Simulation summary

HfVTi2O8 (space group Cmmm)
functional: r²SCAN+rVV10
max. atomic spin moment ms: 0.962 μB

CuMn2AsSe4 (space group Cm), under biaxial strain of -1% in the (001) plane
functional: DFT (PBEsol)
max. atomic spin moment ms: 3.873 μB
elastic strain energy: 0.950 meV/atom
mean biaxial stress (tension positive): -0.618 GPa

NaLiTiCoO4 (space group Cm), [001]–[010] shear strain: +3%
functional: PW91
max. atomic spin moment ms: 2.517 μB

Cr3Sn2O9 (space group Cc)
functional: PBE+U
max. atomic spin moment ms: 2.940 μB

Cs2AgCrCl6 (space group P-3m1), +2% [11-20] uniaxial strain, lateral dimensions fixed
functional: HSE06 hybrid DFT
max. atomic spin moment ms: 3.015 μB

Gd2O3 (space group P-4m2)
functional: WC
max. atomic spin moment ms: 6.882 μB

V2Cr2O3F9 (space group C2)
functional: PBE+U
max. atomic spin moment ms: 2.900 μB

PbMnO3 (space group P63/mmc)
functional: HSE06 hybrid DFT
max. atomic spin moment ms: 2.978 μB

Sr2TiMnO6 (space group P4/mmm), under uniaxial strain of +1.2% in the [110] direction
functional: DFT (PBEsol)
remark: not the ground state
max. atomic spin moment ms: 2.322 μB
elastic strain energy: 1.388 meV/atom
σ (uniaxial, tension positive): 3.368 GPa

FePt (space group Pm-3m), keeping the FeCo lattice
functional: DFT (PBEsol)
max. atomic spin moment ms: 2.040 μB
lab value: unstrained FePt (CuAuI type, P4/mmm): ordered moment 2.8 μB (for Fe, 300 K, atomically ordered)

spinel Mg2VO4, ↑↓↑↓ spin stacking of (001) planes
functional: PBEsol+U
max. atomic spin moment ms: 1.138 μB

BaAgV2F11 (space group I4/m)
functional: PBE+U
max. atomic spin moment ms: 1.070 μB

Sc2TiBiO6 (space group R3), under biaxial strain of +2.4% in the (11-20) plane
functional: DFT (PBE)
max. atomic spin moment ms: 0.921 μB

EuPt3As (space group P4/nmm)
functional: PBE+U
max. atomic spin moment ms: 6.700 μB

V5Ga2As (space group Pbam)
functional: DFT (PBE)
max. atomic spin moment ms: 0.000 μB

ScNiO3 (space group Pnma)
functional: PBE+U
max. atomic spin moment ms: 1.790 μB

spinel ZnCr2Se4
functional: DFT (PBEsol)
max. atomic spin moment ms: 2.917 μB
lab value: ordered moment 3 μB (for Cr, 4.2 K)

Cr2TlB2 (space group Pnnm)
functional: DFT (PBE)
max. atomic spin moment ms: 1.910 μB

CuInV2O6 (space group P4/mmm)
functional: DFT (PBE)
remark: doubtful
max. atomic spin moment ms: 0.473 μB

Mn2SbPO6 (space group Cmcm)
functional: PBE+U
max. atomic spin moment ms: 4.620 μB

RbFeGeO4 (space group Pnma)
functional: r2SCAN meta-GGA
max. atomic spin moment ms: 4.030 μB

KV4Mn3O12 (space group P1)
functional: PBE+U
max. atomic spin moment ms: 4.510 μB

GdGa3O6 (space group Cm), keeping the InGa3O6 lattice
functional: HSEsol
max. atomic spin moment ms: 6.758 μB

corundum V2O3 (space group R-3c)
functional: DFT (PBE)
max. atomic spin moment ms: 0.820 μB
lab value: ordered moment 1.2 μB (for V)

KYMo2O6 (space group P-6m2)
functional: DFT (PBE)
max. atomic spin moment ms: 0.786 μB

Na2SrV2O7 (space group I4/mmm)
functional: r2SCAN meta-GGA
max. atomic spin moment ms: 0.000 μB

FeGa2Te4 (space group P-42m), at 6 GPa
functional: HSE06 hybrid DFT
max. atomic spin moment ms: 3.399 μB

ordered Zr0.5Ti0.5Mo0.5W0.5O4 (space group Pm)
functional: AM05
remark: doubtful
max. atomic spin moment ms: 0.888 μB

Ba2TiVO6 (space group C2/c)
functional: r2SCAN meta-GGA
max. atomic spin moment ms: 0.970 μB

Sr4Fe3F14 (space group P-62m)
functional: r2SCAN meta-GGA
max. atomic spin moment ms: 3.680 μB

MgSb2VO6 (space group R3)
functional: r2SCAN meta-GGA
max. atomic spin moment ms: 1.000 μB

Cr3PO7 (space group R3m)
functional: r2SCAN meta-GGA
max. atomic spin moment ms: 2.940 μB